{"compound": "GeSi3", "space_group": "P3m1", "system": "Ga substitutional on Si (site 9 of 9), 2.78% Ga", "method": "GGA-PBEsol", "remark": "doubtful", "total spin moment ms of the cell [μ_B]": 0.363, "largest on-site spin moment [μ_B]": 0.018}
{"compound": "GaAl2InAs3Sb", "space_group": "Cm", "system": "(010) surface plane, 6.2 Å film", "method": "GGA-PBEsol", "E_surf [J m-2]": 0.68}
{"compound": "BiSbSTe2", "space_group": "C2/m", "method": "PET-OMAD-S+D3(BJ) (machine-learned potential)", "lowest q = 0 optical phonon frequency ν_opt (minus sign if imaginary) [1/cm]": 46.61}
{"compound": "In2SeS", "space_group": "P63mc", "system": "sheet, 2 layers", "method": "HSE06@PBE", "calculated minimum direct band gap [eV]": 1.891}